{"formula": "Sr3P2S8", "sg": "R-3c", "xc": "r2SCAN+rVV10", "P 3p orbital occupancy per atom": 2.8, "S 3p orbital occupancy per atom": 4.9, "centre of gravity of the occupied S 3p states with respect to the top of the valence band [eV]": -1.90}
{"formula": "FeTiWO6", "sg": "P42nm", "xc": "r2SCAN+U", "effective mass of holes in the c direction [m_e]": 8.0}
{"formula": "Zr6Fe7", "sg": "R-3m", "xc": "DFT-r2SCAN", "formation energy per atom [eV per atom]": -0.10}
{"formula": "Y2PdS", "sg": "Cmcm", "xc": "DFT-r2SCAN", "spectral position of the reflectivity minimum [nm]": 470, "minimum reflectance of the dip [%]": 27}
{"formula": "SrH2Br4", "sg": "I-42d", "xc": "r2SCAN+rVV10 shifted to the HSE06 gap", "energy at which direct absorption first reaches 1 per micrometre [eV]": 5.67, "calculated optical absorption onset relative to Eg [eV]": 0.28, "energy at which direct absorption first reaches 10 per micrometre [eV]": 6.09, "589 nm absorption coefficient due to k-conserving transitions [per μm]": 0.00, "maximum theoretical PV efficiency for a 0.5-micrometer-thick absorber (direct absorption only) [%]": 0.0}
{"formula": "Cs3Ho3PuS8", "sg": "R-3m", "xc": "r2SCAN+rVV10", "non-4f contribution to the total magnetic moment [μB per formula unit]": 4, "magnetisation excluding the 4f contribution [T]": 0.10}
{"formula": "HfZr12Bi3", "sg": "Pmmm", "xc": "DFT-r2SCAN", "absorption cross section per particle volume (C_abs/V) for a small sphere immersed in water, 400 to 700 nm [μm²/μm³]": 16, "absorption cross section per particle volume (C_abs/V) for a small sphere immersed in water, 700 to 1350 nm [μm²/μm³]": 5.1}
{"formula": "HfZr5In6", "sg": "Immm", "xc": "DFT-r2SCAN", "interband ε2 at 3 eV": 16, "interband ε2 at 5 eV": 13}